compound  functional  breaking Al-Cl bond distance at the TS [Å]  absolute value of the transition-state imaginary frequency, frozen slab [cm^-1]  net atomic Bader charges summed over the adsorbate in the transition state [e]  ΔZPE‡ (forward) [eV]
dissociation of adsorbed Al(CH2CHCH2)Cl into Al(CH2CHCH2)* and Cl* on Al-terminated NiAl(100)  rev-vdW-DF2  3.11  76  -1.89  -0.01